Simulation summary

r²SCAN gives trigonal C1 Zn36 in P-3m1, #164 (NM calculation) a mean atomic volume of 14.4 A^3/atom. r²SCAN predicts that tetragonal Ni1 Ru1 in P4/mmm, #123 has a mean atomic volume of 12.1 A^3/atom. r2SCAN+rVV10 gives rhombohedral Cu3 Ge1 Li2 in R-3m, #166 a mean atomic volume of 13.6 A^3/atom. r²SCAN predicts that orthorhombic Hg1 Se4 Si1 Sr1 in Ama2, #40 has a mean atomic volume of 27.9 A^3/atom. r²SCAN gives orthorhombic Er1 H1 Si1 in Cmcm, #63 a mean atomic volume of 14.3 A^3/atom. r²SCAN gives wurtz-stannite Ag2CdSiS4 a mean atomic volume of 22.2 A^3/atom. r²SCAN gives tetragonal Hf1 Se1 Ta1 in P4/nmm, #129 a mean atomic volume of 20.5 A^3/atom. r2SCAN+rVV10 gives Gd2Hg in Pnma a mean atomic volume of 27.9 A^3/atom.